Calculated properties

Calculations on grain-boundary diffusion of Mo along the (10-12)[1-210] symmetric tilt boundary of hcp Ru with RPBE (remark: the same calculation in r2SCAN missed its lab check) yield a Mo–V pair migration energy along [1-210] (Ru sites) of 2.08 eV and a Mo–V pair migration energy along [10-1-1] (Ru sites) of 2.40 eV.